crystal, space group, system, method, "resistivity times mean free path, ρλ (in the basal plane) [10⁻¹⁶ Ω m²]", "resistivity times mean free path, ρλ (along c) [10⁻¹⁶ Ω m²]"
AgAlTa, I4mm, in the TaPtAl lattice, DFT-PBEsol, 11.40, 25.36